[r²SCAN] SnGe9Si2 (space group P-4m2): formation energy = 0.04 eV per atom